First-principles data

| Formula | Space group | Case | Functional | Remark | Result |
|---|---|---|---|---|---|
| ZrTiPdIn | P4mm | (110) surface, thickness t = 8.5 Å | r2SCAN+SOC | - | surface energy 1.43 J/m2 |
| LaYCu2Si2 | P-3m1 | (11-20) surface, thickness t = 8.3 Å | AM05 | doubtful: it includes the strain energy of another functional's geometry | surface energy 1.60 J/m2 |
| RhCo2NiAl4 | R-3m | (10-10) surface, thickness t = 3.5 Å | r²SCAN | doubtful: it includes the strain energy of another functional's geometry | surface energy 2.47 J/m2 |
| CoNi2InSb | P-6m2 | (11-20) surface, thickness t = 6.2 Å | GGA-PBEsol | - | surface energy 1.36 J/m2 |
| Mg4ScZn5 | P4/mmm | (110) surface, 4.6 Å film | AM05 | doubtful: the cells may differ in a second way, such as a distortion that only some of them made, so their differences needn't come from the stated change | work function 2.99 eV |
| InMnGaF6 | P312 | neutral H at an interstitial site (H_i), 27-atom supercell | r²SCAN | - | calculated widest gap near the Fermi level 1.700 eV; calculated gap between filled and empty levels 0.468 eV |
| MgSb2P2O10 | P1 | Ge-on-P substitution (GeP) (site 1 of 2), sublattice concentration 1/6 | HLE17 | - | net spin moment of the cell 1.018 μB; largest spin moment on one atom 0.267 μB |
| Ti2WTa2C5 | R-3m | neutral Ta vacancy (VTa), 40-atom cell, chemical potentials of the pure elements | PET-OMat-S (machine-learned potential) | - | formation energy 4.51 eV |
| SnPtS2Te2 | P3m1 | Ga-on-Sn substitution (GaSn), doped with 25% gallium | HSE12s | - | density of states within about 0.4 eV of the Fermi level 0.158 states/eV per atom |
| Co4PtNi8 | C2/m | - | GGA-PBEsol | - | longitudinal speed of sound in a polycrystal 6.022 km/s; transverse speed of sound in a polycrystal 3.240 km/s; elastic Debye temperature 487.1 K |
| Cd2SeTe | Pmc2_1 | - | r²SCAN | - | lattice constant a 4.491 Å; lattice constant b 7.755 Å; lattice constant c 7.337 Å |
| Ca2BiPO6 | Cmc2_1 | - | MACE-MPA-0+D3(BJ) (machine-learned potential) | - | volume 14.1 Å³/atom |